crystal; symmetry; case; functional; remark; work function [eV]
HfTa5Mo4; P4/mmm; (110) surface, 4.5 Å film; r2SCAN+rVV10; -; 4.55
tetragonal MgGa2Al2; I4/mmm, no. 139; (100) facet, 10.3 Å film; PBEsol+D3(BJ); -; 4.30
LaRuGe3; I4mm; (100) surface, 4.4 Å film; SG4; -; 4.07
tetragonal Mg2Y3Ag; P4/mmm, no. 123; (110) facet, 7.8 Å film; HSE; -; 3.52
tetragonal Mg3ScNi4; P4/mmm, no. 123; (110) facet, 10.9 Å film; HSE; -; 3.99
RuPt2; I4/mmm; (001) surface, 5.8 Å film; r²SCAN; -; 5.46
tetragonal CaPt2AlSi; P4/nmm, no. 129; (100) facet, 4.1 Å film; optB88-vdW; doubtful; 3.49
Pd4BiAs3; Imm2; (010) surface, 6.0 Å film; HSE12s; -; 5.15
L12 Fe3Ga; Pm-3m, no. 221; (311) facet, 6.5 Å film; r²SCAN; -; 4.38
HCoO2; R-3m; (10-10) surface, 8.2 Å film; PBEsol+U; -; 5.56
orthorhombic BaIr2Sn2; Fddd, no. 70; (010) facet, 11.5 Å film; HSE; -; 3.67
HfSeTe; P21/m; sheet, 2 layers; MS-PBEl; -; 4.83
Ta2MoGa; P4/mmm; (110) surface, 9.4 Å film; HSE; -; 5.01
Ag2In; -; thin (001)-oriented layer, about 12 Å thick ({0001} on the underlying hexagonal axes); HSE; -; 4.27
orthorhombic VMo2; Cmcm, no. 63; (110) facet, 12.0 Å film; r²SCAN; -; 3.74
orthorhombic hafnium monoboride; Cmcm, no. 63; (001) facet, 11.2 Å film; TASK; -; 2.68